MgSc<sub>2</sub>CAs (space group P4/mmm, no. 123)
functional: optB86b-vdW
electronic DOS in a window of about ±0.2 eV centered on the Fermi energy: 0.396 states/eV per atom

ZrNb2Pd3Zn6 (space group Imm2)
functional: PBEsol
Debye temperature derived from elastic moduli: 263.1 K

ordered NaAgCl<sub>1.5</sub>Br<sub>0.5</sub> (space group P4/mmm, no. 123)
functional: PET-MAD-S 1.6 (machine-learned potential)
enthalpy of formation: -1.3 eV per atom

K<sub>2</sub>CaH<sub>3</sub>F (space group Immm, no. 71), +0.5% biaxial strain parallel to (001)
functional: LDA
average volume per atom: 18 Å³ per atom

ordered EuCo<sub>2</sub>As<sub>0.5</sub>P<sub>1.5</sub> (space group Amm2, no. 38)
functional: r2SCAN
remark: doubtful: it relaxed to a cell whose proportions differ from the given one's by over 8%
total magnetic moment per atom: 1.7 μB/atom

VRh (space group Cmmm, no. 65), uniaxially strained by -0.8% along [001]
functional: HSE06
computed bandgap energy: 0.0 eV

ZrTi<sub>2</sub>Si<sub>6</sub> (space group C222, no. 21)
functional: PBEsol
electronic DOS in a window of about ±0.2 eV centered on the Fermi energy: 0.428 states/eV per atom
isotropic shear modulus μ (Hill approximation): 111.9 GPa
polycrystalline Young's modulus (Hill): 268.2 GPa
Voigt-Reuss-Hill Poisson ratio ν<sub>VRH</sub>: 0.198
v<sub>L</sub> (polycrystal): 8.162 km/s
transverse sound velocity v<sub>t</sub> of the polycrystalline aggregate: 5.007 km/s

Al<sub>3</sub>PAs<sub>2</sub> (space group P3m1, no. 156), pressurized to 1.5 GPa
functional: LDA
average volume per atom: 21 Å³ per atom